bare TiN(100) versus amorphous Al2O3 with 7.2 OH per nm², initial uptake of tetrakis(dimethylamido)molybdenum after the inhibitor bis(dimethylamino)dimethylsilane (100 Pa; a layer with a one-molecule gap in each cell wherever it stays), precursor at 10 Pa
functional: transition-state theory on r2SCAN+rVV10 (no better than guessing on published processes)
remark: this method missed its lab check on sticking probabilities; first steps on ideal surfaces, not a film's selectivity; one patch of a glass that a learned potential made; the slab has a lower form; this approach missed its lab check on selectivity; uptake on TiN(100) may be too high
orders of magnitude in uptake-rate ratio, TiN(100) over Al2O3, at 150 °C: 0.3